With DFT-r2SCAN, we obtain for a Zn atom (bonded to 4 O; 3.62 Å from the defect) at an O vacancy (charge 0; the missing O was bonded to 2 In and 1 Zn; nearest metals In at 2.1 Å, In at 2.2 Å, Zn at 2.5 Å, Zn at 2.8 Å and Zn at 3.6 Å) in amorphous InGaZnO4 of low density (4.75 g/cm³) (remark: such values missed their lab check; a learned potential made the glass) a ⁶⁷Zn quadrupolar coupling constant C_Q of 15.3 MHz and an asymmetry parameter η of the electric field gradient tensor of 0.59.